monoclinic Cs3NaAu2Bi2 (space group C2/m, #12) by HSEsol → average volume per atom 39.3 Å3/atom
orthorhombic Ca2Ru3Ir2B4 (space group Fmmm, #69) by r²SCAN → average volume per atom 13.8 Å3/atom
ThHf2Fe9 (space group R3m) by r²SCAN → average volume per atom 14.8 Å3/atom
trigonal Ti4NbAl (space group P3m1, #156) by r²SCAN → average volume per atom 17.0 Å3/atom